| compound | method | interface binding energy [meV Å⁻²] | interlayer distance [angstrom] | interface dipole [eV] |
|---|---|---|---|---|
| PtSSe on MoTe2 | r2SCAN+rVV10 | 15.9 | 3.69 | 0.0911 |
| Mo<sub>0.75</sub>W<sub>0.25</sub>Se<sub>2</sub>/Sb<sub>2</sub>Te<sub>2</sub>Se bilayer | r2SCAN+rVV10 | 16.0 | 3.64 | -0.00569 |
| HfS<sub>2</sub>/phosphorene bilayer | r2SCAN+rVV10 | 16.4 | 3.40 | 0.0823 |
| PdSe<sub>2</sub>/MoS<sub>2</sub> bilayer | r2SCAN+rVV10 | 16.0 | 3.25 | -0.0547 |
| ZrSe<sub>2</sub>/ZrS<sub>2</sub> bilayer | r2SCAN+rVV10 | 13.7 | 3.33 | -0.0156 |
| MoSe2 on PtSSe | r2SCAN+rVV10 | 16.0 | 3.52 | -0.0445 |
| MoTeSe/PtSe<sub>2</sub> bilayer | r2SCAN+rVV10 | 16.2 | 3.44 | -0.0249 |
| In2Se3-tet/HfNBr bilayer | r2SCAN+rVV10 | 12.5 | 3.56 | 0.0569 |
| Mo<sub>0.5</sub>W<sub>0.5</sub>Se<sub>2</sub>/PtTe<sub>2</sub> bilayer | r2SCAN+rVV10 | 15.8 | 3.65 | -0.0170 |
| TiNBr/HgI<sub>2</sub> bilayer | r2SCAN+rVV10 | 8.41 | 3.62 | -0.0103 |
| phosphorene on WSi2N4 | r2SCAN+rVV10 | 19.3 | 3.45 | 0.161 |
| ZrSSe/Mo<sub>0.5</sub>W<sub>0.5</sub>Se<sub>2</sub> bilayer | r2SCAN+rVV10 | 15.7 | 3.49 | 0.0988 |
| TiNBr/WSeS bilayer | r2SCAN+rVV10 | 13.6 | 3.45 | -0.0437 |
| MoSeTe/PdSe<sub>2</sub> bilayer | r2SCAN+rVV10 | 16.4 | 3.51 | -0.152 |
| PdSe<sub>2</sub>/PtTe<sub>2</sub> bilayer | r2SCAN+rVV10 | 16.4 | 3.35 | 0.0939 |
| MoS<sub>2</sub>/MoTeSe bilayer | r2SCAN+rVV10 | 17.6 | 3.42 | 0.0188 |